First-principles data

[r²SCAN+rVV10] Au2F12Mg [P-4m2]: formation energy per atom = -1.5 eV atom⁻¹